Calculated properties

## Ba4AgAuO6 (No. 63), Ag_Ba defect, site multiplicity 8, Wyckoff letter e, coordinates 0.35 0 0
r²SCAN with HSE06 band edges results
emission linewidth at room temperature for hole capture by the -3 charge state: 0.49 eV